monoclinic BaAg2SiSTe3 in Cm by LDA → harmonic average of the effective mass of holes over crystal directions 0.325 mₑ
orthorhombic In2Al2PAs3 in Pmm2 by r²SCAN+D4 → calculated band-gap energy 1.47 eV
PtNO2F6 in Cmmm by rVV10 → volume per atom 12.9 Å³ per atom
Y2ZnIn in Fm-3m, +1.5% biaxial strain in the (110) plane by CHGNet 0.3.0 (machine-learned potential) → lowest zone-centre optic mode frequency (negative when imaginary) 42.26 cm^-1
orthorhombic Cu2CdSnS2Te2 in Fmm2 by LDA → calculated band-gap energy 0.00 eV
trigonal BaNiZnF6 in P312 by r2SCAN (remark: without LO-TO splitting) → top zone-centre optical mode 451 cm^-1
orthorhombic Ca2Au in Cmce, uniaxial strain ε = -0.5% along [100] by BLYP → D(E) averaged from about 0.2 eV below to about 0.2 eV above EF 0.833 states/eV per atom
orthorhombic YAgS2 in Pmm2 by PBEsol → lowest zone-centre optic mode frequency (negative when imaginary) 67.08 cm^-1
cubic Ge3N4 in I-43d by PET-OMat-S (machine-learned potential) → ΔEf -0.05 eV/atom [experiment: Ge3N4 (phase not stated): formation enthalpy = -61.9 kJ/mol, or -0.0917 eV/atom (298 K)]
Ba2ScTiO6 in Fm-3m by LDA → ΔEf -3.36 eV/atom
monoclinic SrInS2Cl in C2/m by PBEsol → harmonic average of the effective mass of holes over crystal directions 0.946 mₑ
cubic TaNb6Zn in Pm-3 by PBEsol+DMFT → largest long-lived d-shell local moment in the paramagnetic state 0.126 μ_B, max. d-shell μ_inst 1.752 μ_B, ratio of the quasiparticle effective mass to the band mass 1.110
tetragonal CaMgAsH in P4/nmm by PET-OMAD-S (machine-learned potential) → elastic stiffness c44 33.30 GPa, Poisson's ratio (Hill) 0.200, longitudinal sound velocity vl (polycrystalline) 5.270 km/s, isotropic aggregate VS 3.226 km/s, θD from elastic constants 407.0 K
Pt2PdAl in Fmmm by optB88-vdW → volume per atom 15.1 Å³ per atom
trigonal HgAlSBr in P3m1 by PET-MAD-S 1.6+D3(BJ) (machine-learned potential) → lowest zone-centre optic mode frequency (negative when imaginary) 21.14 cm^-1
Ga2Al3P3Bi2 in Imm2 by r2SCAN (remark: doubtful) → electron band mass 0.09 mₑ